{"compound": "Fe2PdAl2B2", "space_group": "Cmmm", "system": "-2.4% biaxial strain in the (001) plane", "method": "hybrid DFT (HSE06)", "magnetic moment per atom [μ_B/atom]": 0.6}
{"compound": "trigonal Mn2Se6Ti", "space_group": "P-3m1", "method": "PBEsol+SOC", "magnetic moment per atom [μ_B/atom]": 0.6}
{"compound": "FeCo2Ni2Pt", "space_group": "Cm", "method": "DFT (PBEsol)", "magnetic moment per atom [μ_B/atom]": 1.3}
{"compound": "Mn2Rh3Sb", "space_group": "P-3m1", "system": "-1.5% biaxial strain in the (0001) plane", "method": "DFT (r2SCAN)", "magnetic moment per atom [μ_B/atom]": 1.7}
{"compound": "orthorhombic CaMg2MnSe4", "space_group": "Fmmm", "method": "MN15", "magnetic moment per atom [μ_B/atom]": 0.0}
{"compound": "monoclinic Ag4Fe2SSe7Sn2", "space_group": "Pm", "method": "DFT (r2SCAN)", "magnetic moment per atom [μ_B/atom]": 0.0}
{"compound": "CrPt3", "space_group": "I4/mmm", "experiment": "CrPt3 (Cu3Au type, Pm-3m): saturation moment per atom = 0.545 μB (0 K, ordered state)", "method": "DFT (PBEsol)", "magnetic moment per atom [μ_B/atom]": 0.6}
{"compound": "trigonal CoFeSi", "space_group": "P3m1", "system": "+2% biaxial strain in the (11-20) plane", "method": "MGGAC", "magnetic moment per atom [μ_B/atom]": 1.0}
{"compound": "cubic Al3Pu", "space_group": "Pm-3m", "method": "r2SCAN+SOC", "magnetic moment per atom [μ_B/atom]": 0.0}
{"compound": "Ni8CuAu3", "space_group": "P-6m2", "system": "at 6 GPa", "method": "DFT (PBEsol)", "remark": "doubtful", "magnetic moment per atom [μ_B/atom]": 0.2}
{"compound": "CrVO4-type O4PV", "space_group": "Cmcm", "system": "spins 90° spiral", "method": "DFT-LDA", "magnetic moment per atom [μ_B/atom]": 0.0}
{"compound": "rhombohedral BaCrF6", "space_group": "R-3m", "system": "spins alternating (10-11) planes", "method": "DFT (PBEsol)", "magnetic moment per atom [μ_B/atom]": 0.0}
{"compound": "CsYMnCl6", "space_group": "P312", "method": "DFT-LDA", "magnetic moment per atom [μ_B/atom]": 0.6}
{"compound": "monoclinic Ni7Zn3", "space_group": "C2/m", "system": "spins alternating (010) planes", "method": "optB86b-vdW", "magnetic moment per atom [μ_B/atom]": 0.0}
{"compound": "tetragonal FeIrPt6", "space_group": "I4/mmm", "system": "+2% biaxial strain in the (001) plane", "method": "WC", "magnetic moment per atom [μ_B/atom]": 0.5}
{"compound": "CoRh6Pd", "space_group": "P4/mmm", "method": "hybrid DFT (HSE06)", "magnetic moment per atom [μ_B/atom]": 0.4}